When interstitial vanadium in diamond cubic silicon (charge +2, spin 3/2, about Td symmetry, nucleus: Si with 4 Si at 2.35 to 2.36 Å, 4.53 Å from the atom with the most spin, mean of 12 alike) is calculated with r2SCAN on HSE06 geometries (remark: the isotropic part lacks core polarization), the A_iso(²⁹Si) is -0.10 MHz and the axial component b of the ²⁹Si hyperfine tensor (A∥ = a + 2b) is 0.17 MHz.